DFT (PBEsol) predicts that the step along [1-10] on the (110) surface of Rh [Fm-3m] (unreconstructed, one layer high, from the vicinal (5 5 -1) surface with terraces 9.4 Å wide) has a reduction in step energy per period due to relaxation of -8 meV, a number of extra broken bonds per step period relative to the terraces (3.20 Å cutoff) of 0.00, a unit cell length along the step edge of 2.67 angstrom and a ledge height of 1.33 angstrom.